Calculated properties

We ran ωB97M-V//ωB97X-D3(BJ) on the gas-phase dissociation NHBr2⁻ (in loosely held pieces) → NHBr⁻ (as loosely held pieces) + Br (remark: not checked against measurements) and found that its dissociation energy at 0 K is 2.23 eV.